Simulation summary

lithium- and zirconium-codoped wurtzite GaN, with 8.33% and 16.7% of cation sites occupied, respectively, fully relaxed Ga$_{36}$Zr$_8$Li$_4$N$_{48}$ supercell, one special quasi-random structure / DFT (PBEsol) (remark: the same calculation in r2SCAN+rVV10 missed its lab check) / ε$_{xx}$^∞ (x ⊥ c): 6.38 / ε$_∞$ parallel to c: 6.57
regular Hf-O bond near the interface of HfO2/nitrided SiO2 on Si(001), 1.1 Å into the amorphous SiO2 from interface 2, the first interface of SiO2 with HfO2, total charge 0, reaction: Hf-O + HF → Hf-F + H-O / r2SCAN+rVV10 (remark: one path at one site in one model; may include a change elsewhere in the stack; the end is hardly a minimum; not checked against measurements) / back-reaction barrier, E$_b$,rev: 0.00 eV / energy change of the reaction (products minus reactants): 1.67 eV
2H-WSe$_2$ [P6$_3$/mmc, no. 194], molybdenum–chlorine complex (MoW–ClSe), 2H stacking, cell parameters taken from experiment, defect charge +1 / r2SCAN meta-GGA (remark: such values missed their lab check, which had only other elements) / initial-state Se 3d BE shift vs. pristine bulk (one atom, 2.6 Å from defect center): 0.44 eV / ΔE$_B$(W 4f) relative to the perfect crystal (initial state, mean of 2 atoms 2.6 Å from the defect centre): 0.67 eV / ΔE$_B$(Se 3d) relative to the perfect crystal (initial state, mean of 2 atoms 2.7 Å from the defect centre): 0.39 eV / ΔE$_B$(W 4f) relative to the perfect crystal (initial state, mean of 2 atoms 3.5 Å from the defect centre): 0.39 eV / ΔE$_B$(Se 3d) relative to the perfect crystal (initial state, mean of 4 atoms 3.5 Å from the defect centre): 0.41 eV / selenium 3d initial-state chemical shift in binding energy, referenced to the perfect lattice and averaged over the 2 atoms in the lower-valued of 2 distinct sets lying 4.2 Å from the centre of the defect: 0.39 eV
monoclinic ZrO2 [P21/c], F on O's site next to Nb on Zr's site, charge 0, spin 1, on the O site with 3 Zr at a mean 2.09 Å, about C1 symmetry, nucleus: Zr with 7 O at 2.06 to 2.27 Å, 3.38 Å from the atom with the most spin / HSE06 hybrid DFT (remark: hardly checked against measurements for such a metal; the isotropic part lacks core polarization) / Zr-91 spin-dipolar hyperfine constant A$_{dip}$ (A∥ = A$_{iso}$ + 2A_dip): 0.24 MHz
GaAlAs2 (P-4m2) with C on 12.5% of the Al sites (1.4×10²¹ cm⁻³), ordered alloy, periodic array of neutral dopants, at the undoped r2SCAN lattice, no spin-orbit coupling / r2SCAN meta-GGA (remark: not checked against measurements) / calculated average minority-spin in-gap impurity band energy relative to the VBM: 1.24 eV / calculated lower edge of the minority-spin impurity band in the gap relative to the VBM: 0.69 eV / calculated top of the minority-spin in-gap impurity band relative to the VBM: 1.41 eV / minority-spin (↓) in-gap IB filling: 34 % / C contribution to the minority-spin impurity band in the band gap: 20 % / projection of the spin-down (minority) in-gap impurity band onto the atoms adjacent to C: 36 %
beta-Ga$_2$O$_3$ [C2/m, no. 12], interstitial nitrogen (N$_\text{i}$), charge state 0, 1 unpaired electron, defect density 1e20 cm⁻³, isotropic average / PBEsol (partly with r2SCAN force constants) + T-matrix and Boltzmann transport (remark: the same calculation in r2SCAN missed its lab check; leaves out scattering by the defect's spin or reorientation) / 200 K lattice thermal conductivity: 23.7 W/(m K) / 400 K lattice thermal conductivity: 11.2 W/(m K) / 600 K lattice thermal conductivity: 7.43 W/(m K)
HfO$_2$, hafnium recoil atom, baddeleyite-type monoclinic phase with a < b < c and β = 99°, site with 7 O neighbours, 192-atom cell, T = 0 K / r2SCAN molecular dynamics (remark: this method missed its lab check in oxides; may be off, as a trajectory didn't conserve energy well; the damage lies in a narrow window, as a stronger kick left none) / lowest threshold displacement energy for any lasting damage, of 12 directions tried: 11.4 eV
reaction RhCp(CO)2* → RhCp(CO)* + CO* on Rh(211) precovered with 7.9 NH per nm², A = 1.78 nm² / harmonic transition-state theory on optB88-vdW//rev-vdW-DF2 (remark: the same calculation in rev-vdW-DF2 missed its lab check on clean surfaces' barriers; the barrier may be too high, as the path starts above the reactants' lowest state; may be too fast, as any rise to the separated fragments isn't counted) / log10 of the unblocked reaction probability per gas-surface encounter at 300 °C (no blocking by the layer): 0.0
Zn4SeS3 [P-43m], Cd on Zn's site, an ordered alloy / HSE06 hybrid DFT (remark: this charge state isn't settled) / r$_{min}$(Cd–S), charge state q = 0: 2.49 angstrom / Cd dopant offset from the lattice site at q = 0: 0.00 angstrom
Nb [Im-3m], Ti on Nb's site at the 1/2⟨111⟩ screw dislocation, Burgers vector 1/2⟨111⟩, line along ⟨111⟩, one defect per 8.5 Å of line / DFT (PBEsol) / shortest interatomic distance to Ti at the core: 2.73 angstrom / net charge of Ti at the dislocation core from Löwdin population analysis: 0.37 e / distance of the lowest-energy site from the dislocation core centre: 1.4 angstrom / excess Voronoi volume of its most stable site in the clean dislocation core: 2.8 %
paraguanajuatite (Bi$_2$Se$_3$), substitutional niobium on the bismuth site (NbBi) / DD-RSH-CAM (remark: this method missed its lab check on levels) / 300 K emission peak width (FWHM) for capture of a VBM hole by the +1 charge state: 0.25 eV
Hf$_{0.75}$Zr$_{0.25}$O$_2$:Mg (Pca2₁, 6.25% cation-site substitution, 3.12% of O sites vacant for charge balance), zero stress, single Hf$_{23}$Zr$_7$Mg$_2$O$_{62}$ SQS, homogeneous polarization switching via Pbcm, O ions crossing the cation planes / r2SCAN meta-GGA (remark: the same calculation in r2SCAN+rVV10 missed its lab check; real films switch at far lower fields) / intrinsic coercive field from max. dE/dP along the path, forward switching: 21.8 MV/cm / E$_c$,int from the path's maximum slope, backward direction: 16.6 MV/cm
a-InGaZnO (In:Ga:Zn = 3:1:1), O atom (bonded to 2 In, 1 Ga and 1 Zn; 3.50 Å from the defect) at interstitial H (charge +1; as a hydroxyl; nearest metals Ga at 2.4 Å, In at 2.6 Å, Ga at 2.6 Å, In at 2.9 Å and In at 2.9 Å) / r2SCAN meta-GGA (remark: such values missed their lab check; a learned potential made the glass) / nuclear quadrupole coupling constant C_Q of ¹⁷O: 3.18 MHz / electric field gradient asymmetry parameter: 0.68
Ni$_2$Al$_3$ [P-3m1, no. 164], substitutional hafnium on the aluminum site (HfAl), most stable of the symmetry-inequivalent sites, chemical-potential limits from the pure elements or the onset of spontaneous vacancies, other compounds neglected / RPBE on r2SCAN geometries (remark: not checked against measurements) / heat of solution of bulk hafnium at the Ni-rich limit: -0.04 eV / heat of solution of bulk hafnium at the Al-rich limit: 0.95 eV
(0001) surface of α-quartz SiO$_2$ bearing 9.7 geminal silanols per nm², band of the symmetric C-H stretch of CH3 bonded to Si (3 modes per cell) at the reacting site after the step O-H* + SiMe3(NMe2) → O-SiMe3* + HNMe2, simulation cell of 1.4 nm² / DFT (PBEsol) (remark: not checked against measurements; the product may have lower forms; rough, from few k-points) / in-plane IR intensity per cell (x + y): 2.4 km/mol
gaseous MnCp(CO)(NCMe), name: (acetonitrile)(carbonyl)(cyclopentadienyl)manganese / ωB97M-V//ωB97X-D3(BJ) (remark: a ground state's spin is unsure) / energy change of the cation on relaxation from the neutral geometry: -0.55 eV
c-BN, substitutional lanthanum on the boron site (LaB), charge state q = 0 / r2SCAN + T-matrix (remark: not checked against measurements) / lowest-lying phonon scattering resonance frequency, phase-shift derived, sharp or broad: 4.6 THz
interstitial H atom close to the interface between Al$_2$O$_3$ and 4H-SiC(0001), interface 2 of Al$_2$O$_3$ on C-face 4H-SiC (000-1), 5.1 Å into the 4H-SiC, coordinated by 1 C and 1 Si in charge state +1 and by 3 Si in charge state -1 / HISS (remark: one site in one model; a metastable level in HSE06; the same calculation in HSE06 missed its lab check) / +1/0 trap level above the valence band edge of 4H-SiC: 2.63 eV / 0/-1 trap level above the valence band edge of 4H-SiC: 1.61 eV
SiO$_2$ on 4H-SiC(0001) and (000-1), C atom (bonded to 3 Si at 1.77 to 1.78 Å; 2.1 Å from the defect's centre; 5.9 Å into the 4H-SiC from the interface at the C face (000-1) of 4H-SiC) at a Si vacancy (charge -3; spin moment 1 μB; 3.8 Å into the 4H-SiC from the interface at the C face (000-1) of 4H-SiC) in a stack / HSE06 hybrid DFT (remark: one small model of the interface) / ground-state intrinsic atomic orbital (IAO) charge on the carbon atom: -1.19 e
niobium at the (11-23)[1-100] symmetric tilt grain boundary in hcp ruthenium, 0.83 nm² per solute atom / RPBE (remark: only its sign in r2SCAN was checked against measurements) / Rice-Wang change in work of separation per solute atom, solute left in its as-cleaved position (negative if embrittling): 0.33 eV
amorphous In-Ga-Zn oxide (In:Ga:Zn = 2:1:3), Zn atom (bonded to 4 O; 3.20 Å from the defect) at two interstitial H from a split H2 (charge 0; as one H on metal and a hydroxyl; the metals nearest to either H are Zn at 1.7 Å, Zn at 1.8 Å, Zn at 2.2 Å, In at 2.6 Å and In at 2.8 Å) / LAK on r2SCAN geometries (remark: such values missed their lab check; a learned potential made the glass) / electric quadrupole interaction constant C_Q(⁶⁷Zn): 18.6 MHz
a-InGaZnO (In:Ga:Zn = 1:1:4), Zn atom (bonded to 4 O at 1.95 to 2.05 Å) (the 3rd highest in coupling of 3 such), defect-free, melt-quenched sample 5 / HSE06 on r2SCAN geometries (remark: such values missed their lab check; a learned potential made the glass) / electric quadrupole interaction constant C_Q(⁶⁷Zn): -16.3 MHz
a-InGaZnO (In:Ga:Zn = 1:3:2), O atom (bonded to 1 In and 2 Ga; 2.81 Å from the defect) at an O vacancy holding two H (charge +2; as one H on metal and a hydroxyl; the missing O was bonded to 2 Ga and 2 Zn; nearest metals Zn at 1.5 Å, Ga at 1.9 Å, Zn at 2.2 Å, Ga at 2.3 Å and Ga at 3.3 Å) / r2SCAN meta-GGA (remark: such values missed their lab check; a learned potential made the glass) / nuclear quadrupole coupling constant C_Q of ¹⁷O: 4.87 MHz / electric field gradient asymmetry parameter: 0.59
O vacancy with added H near the interface of orthorhombic Hf$_{0.5}$Zr$_{0.5}$O$_2$(100) on amorphous SiO$_2$, 5.9 Å deep in the o-phase Hf$_{0.5}$Zr$_{0.5}$O$_2$, relative to interface 1 / HSE06 hybrid DFT (remark: one site in one model; not checked against measurements) / E$_b$(H) at constant q = +1 (vs. free H atom, E$_b$ > 0 means bound): 3.66 eV / E$_b$(H) at constant q = 0 (vs. free H atom, E$_b$ > 0 means bound): 2.85 eV / E$_b$(H) at constant q = -1 (vs. free H atom, E$_b$ > 0 means bound): 3.06 eV / binding energy (positive if bound) relative to a free H atom (Fermi level at mid-gap of orthorhombic Hf0.5Zr0.5O2): 2.81 eV / binding energy (positive if bound) relative to a free H atom (Fermi level at the CBM of orthorhombic Hf0.5Zr0.5O2): 2.63 eV